Computed values

According to r2SCAN+rVV10, bis(ethylcyclopentadienyl)ruthenium adsorbed on a full inhibitor layer of 3-hexyne (bound by hexyne → C6H9* + ½ H2; 3.4 per nm²), less one molecule per cell, on bare W(110) (1.48 nm² cell) has a minimum molecule–inhibitor H–H distance of 2.21 Å, a Ru height of the precursor above the pristine layer's top heavy atom of 1.8 Å and a net charge of the adsorbed molecule by Bader charge analysis of -0.01 e.
According to harmonic transition-state theory on rev-vdW-DF2, CN* dissociation to C* and N* on Mo3Si(110) terminated by Si (remark: this method missed its lab check on barriers; the barrier may be too low, as DFT didn't follow the whole path) has a log10 of the forward rate coefficient in s⁻¹ at 200 °C of 1.2, a log10 of the forward rate coefficient in s⁻¹ at 300 °C of 3.3, a log10 of the forward rate coefficient in s⁻¹ at 400 °C of 4.7 and a log₁₀(k_−1/s⁻¹), reverse step, per site with θ = 1 for each reacting adsorbate, T = 300 °C of 6.5.